First-principles data

[DFT-PBEsol] trigonal YZrTiN3(01-13) (space group P3m1, No. 156): surface energy γ = 1.77 J/m2